Computed values

1. vacuum-separated ZrO2 (101) slab containing 6 cation planes and constructed from the tetragonal structure (space group P42/nmc), indexed on a 3.6 × 3.6 × 5.2 Å cell, bare, doped with 1 Ge for Zr per 45 Å² cell, dopants in the second cation layer: r2SCAN+rVV10 (remark: this method missed its lab check) segregation energy from the film's middle (negative if favorable) -0.080 eV per Ge